Calculations on In0.625Ga0.375As/In0.375Al0.5625Ga0.0625As0.3125Sb0.6875 on In0.625Al0.375As(001) with HSE06 + SOC yield a conduction-band edge of In$_{0.375}$Al$_{0.5625}$Ga$_{0.0625}$As$_{0.3125}$Sb$_{0.6875}$ above that of In$_{0.625}$Ga$_{0.375}$As of 1.10 eV, a valence-band edge of In$_{0.625}$Ga$_{0.375}$As above that of In$_{0.375}$Al$_{0.5625}$Ga$_{0.0625}$As$_{0.3125}$Sb$_{0.6875}$ of -0.475 eV, a calculated bandgap of In$_{0.625}$Ga$_{0.375}$As of 0.514 eV and a calculated bandgap of In$_{0.375}$Al$_{0.5625}$Ga$_{0.0625}$As$_{0.3125}$Sb$_{0.6875}$ of 1.14 eV. With HSE06 + SOC, we obtain for AlN/In0.0625Al0.9375N on Al0.5Ga0.5N(0001) a conduction-band edge of In$_{0.0625}$Al$_{0.9375}$N above that of AlN of -0.438 eV, a calculated bandgap of AlN of 5.36 eV and a calculated bandgap of In$_{0.0625}$Al$_{0.9375}$N of 4.93 eV. With HSE06 + SOC, we obtain for the InP–In$_{0.625}$Al$_{0.375}$As$_{0.4375}$P$_{0.5625}$ heterointerface (substrate: InP(001)) a conduction-band edge of In$_{0.625}$Al$_{0.375}$As$_{0.4375}$P$_{0.5625}$ above that of InP of 0.285 eV, a valence-band edge of InP above that of In$_{0.625}$Al$_{0.375}$As$_{0.4375}$P$_{0.5625}$ of -0.0410 eV, a calculated bandgap of InP of 1.38 eV and a calculated bandgap of In$_{0.625}$Al$_{0.375}$As$_{0.4375}$P$_{0.5625}$ of 1.63 eV. With a dielectric-dependent hybrid + SOC, we obtain for the β-(Al0.625Ga0.375)2O3–β-Ga2O3 heterointerface (substrate: β-(Al0.625Ga0.375)2O3(010)) a conduction-band edge of β-Ga2O3 above that of β-(Al0.625Ga0.375)2O3 of -1.41 eV, a calculated bandgap of β-(Al0.625Ga0.375)2O3 of 6.74 eV and a calculated bandgap of β-Ga$_{2}$O$_{3}$ of 5.26 eV. Calculations on the Al$_{0.3125}$Ga$_{0.6875}$As$_{0.1875}$Sb$_{0.8125}$–GaAsSb (62.5% Sb) heterointerface (substrate: InAs(001)) with HSE06 + SOC yield a conduction-band edge of GaAs$_{0.375}$Sb$_{0.625}$ above that of Al$_{0.3125}$Ga$_{0.6875}$As$_{0.1875}$Sb$_{0.8125}$ of -0.422 eV, a valence-band edge of Al$_{0.3125}$Ga$_{0.6875}$As$_{0.1875}$Sb$_{0.8125}$ above that of GaAs$_{0.375}$Sb$_{0.625}$ of -0.119 eV, a calculated bandgap of Al$_{0.3125}$Ga$_{0.6875}$As$_{0.1875}$Sb$_{0.8125}$ of 0.852 eV and a calculated bandgap of GaAs$_{0.375}$Sb$_{0.625}$ of 0.310 eV. Calculations on AlAs/Al0.875Ga0.125As on GaAs(001) with HSE06 + SOC yield a conduction-band edge of Al$_{0.875}$Ga$_{0.125}$As above that of AlAs of 0.0705 eV, a valence-band edge of AlAs above that of Al$_{0.875}$Ga$_{0.125}$As of -0.0772 eV, a calculated bandgap of AlAs of 1.97 eV and a calculated bandgap of Al$_{0.875}$Ga$_{0.125}$As of 1.96 eV. Calculations on the InAlAs (43.75% In)–Al$_{0.75}$Ga$_{0.25}$As$_{0.6875}$Sb$_{0.3125}$ heterointerface (substrate: GaAs(001)) with HSE06 + SOC yield a conduction-band edge of Al$_{0.75}$Ga$_{0.25}$As$_{0.6875}$Sb$_{0.3125}$ above that of In$_{0.4375}$Al$_{0.5625}$As of 0.00394 eV, a valence-band edge of In$_{0.4375}$Al$_{0.5625}$As above that of Al$_{0.75}$Ga$_{0.25}$As$_{0.6875}$Sb$_{0.3125}$ of -0.333 eV, a calculated bandgap of In$_{0.4375}$Al$_{0.5625}$As of 1.67 eV and a calculated bandgap of Al$_{0.75}$Ga$_{0.25}$As$_{0.6875}$Sb$_{0.3125}$ of 1.34 eV. With a dielectric-dependent hybrid + SOC, we obtain for the β-AlIn$_{0.5}$Ga$_{0.5}$O$_{3}$–β-Al$_{0.75}$In$_{0.5}$Ga$_{0.75}$O$_{3}$ heterointerface (substrate: β-Ga$_{2}$O$_{3}$($\bar{2}$01)) a conduction-band edge of β-Al$_{0.75}$In$_{0.5}$Ga$_{0.75}$O$_{3}$ above that of β-AlIn$_{0.5}$Ga$_{0.5}$O$_{3}$ of -0.0919 eV, a calculated bandgap of β-AlIn$_{0.5}$Ga$_{0.5}$O$_{3}$ of 5.13 eV and a calculated bandgap of β-Al$_{0.75}$In$_{0.5}$Ga$_{0.75}$O$_{3}$ of 4.97 eV. With HSE06 + SOC, we obtain for the AlAsSb (68.75% Sb)–In$_{0.125}$Ga$_{0.875}$As$_{0.125}$Sb$_{0.875}$ heterointerface (substrate: InP(001)) a conduction-band edge of In$_{0.125}$Ga$_{0.875}$As$_{0.125}$Sb$_{0.875}$ above that of AlAs$_{0.3125}$Sb$_{0.6875}$ of -0.137 eV, a valence-band edge of AlAs$_{0.3125}$Sb$_{0.6875}$ above that of In$_{0.125}$Ga$_{0.875}$As$_{0.125}$Sb$_{0.875}$ of -0.669 eV, a calculated bandgap of AlAs$_{0.3125}$Sb$_{0.6875}$ of 1.32 eV and a calculated bandgap of In$_{0.125}$Ga$_{0.875}$As$_{0.125}$Sb$_{0.875}$ of 0.517 eV. Calculations on the SiGe (75% Ge)–Si heterointerface (substrate: Ge(001)) with HSE06 + SOC yield a conduction-band edge of Si above that of Si$_{0.25}$Ge$_{0.75}$ of -0.690 eV, a valence-band edge of Si$_{0.25}$Ge$_{0.75}$ above that of Si of 0.371 eV, a calculated bandgap of Si$_{0.25}$Ge$_{0.75}$ of 0.788 eV and a calculated bandgap of Si of 0.469 eV. Calculations on the AlGaN (18.75% Al)–InGaN (6.25% In) heterointerface (substrate: GaN(0001)) with HSE06 + SOC yield a conduction-band edge of In$_{0.0625}$Ga$_{0.9375}$N above that of Al$_{0.1875}$Ga$_{0.8125}$N of -0.386 eV, a calculated bandgap of Al$_{0.1875}$Ga$_{0.8125}$N of 3.57 eV and a calculated bandgap of In$_{0.0625}$Ga$_{0.9375}$N of 2.96 eV. With HSE06 + SOC, we obtain for the Si–SiSn (3.125% Sn) heterointerface (substrate: Si(001)) a conduction-band edge of Si$_{0.96875}$Sn$_{0.03125}$ above that of Si of -0.0109 eV, a valence-band edge of Si above that of Si$_{0.96875}$Sn$_{0.03125}$ of -0.141 eV, a calculated bandgap of Si of 1.12 eV and a calculated bandgap of Si$_{0.96875}$Sn$_{0.03125}$ of 0.971 eV.